DFT results

Ge5C3 (P-43m) was studied in DFT-LDA (remark: without LO-TO splitting), where its ω_max(Γ) equals 626 cm-1.

Within SevenNet-0 (machine-learned potential), tetragonal SbSe2F (P42/mmc) (remark: without LO-TO splitting) is found to have an ω_max(Γ) of 165 cm-1.